Computed values

Formula	System	Theory	Remark	Result
short-circuited Pt(111)/Hf₀.₅Zr₀.₅O₂(111)/Pt(111) capacitor with the film in the ferroelectric Pca2_1 phase	6 cation planes thick, ordered alloy, fcc Pt strained to fit the film, abrupt single-domain model, polarization counted from cubic fluorite, with 1/2 O removed and 1/2 N added for each outermost cation at its top interface, polarized away from the top interface	RPBE on r2SCAN+rVV10 geometries	not checked against measurements; an energy is sensitive to the k-mesh; an electrode reconstructed in the reference capacitor; includes any change in the interface's reconstruction	energy change from the stoichiometric interface (relative to O2 and N2 at 0 K, uncorrected) 3.40 eV per O replaced
short-circuited Ir(111)/Hf₀.₅Zr₀.₅O₂(111)/Ir(111) capacitor with the film in the ferroelectric Pca2_1 phase	6 cation planes thick, ordered alloy, fcc Ir strained to fit the film, abrupt single-domain model, polarization counted from cubic fluorite, with 1/2 O removed and 1/2 F added for each outermost cation at its top interface, polarized toward the top interface	LDA on r2SCAN+rVV10 geometries	not checked against measurements; includes any change in the interface's reconstruction	energy change from the stoichiometric interface (relative to O2 and F2 at 0 K, uncorrected) -0.47 eV per O replaced
polar Pca2_1 ZrO₂(001) slab between the Ti faces of two TiN(111) electrodes shorted together	8 cation planes thick, rock-salt TiN strained to fit the film, abrupt single-domain model, polarization counted from cubic fluorite, with 1/2 O removed and 1/2 N added for each outermost cation at its top interface, polarized toward the top interface	RPBE on r2SCAN+rVV10 geometries	not checked against measurements; includes any change in the interface's reconstruction	energy change from the stoichiometric interface (relative to O2 and N2 at 0 K, uncorrected) 1.67 eV per O replaced
ferroelectric Pca2_1 HfO₂(111) film sandwiched between Ru(0001) electrodes under short-circuit conditions	6 cation planes thick, hcp Ru strained to fit the film, abrupt single-domain model, polarization counted from cubic fluorite, with 1/2 O removed and 1/2 F added for each outermost cation at its top interface, polarized away from the top interface	r2SCAN+rVV10	not checked against measurements; includes any change in the interface's reconstruction	energy change from the stoichiometric interface (relative to O2 and F2 at 0 K, uncorrected) -0.10 eV per O replaced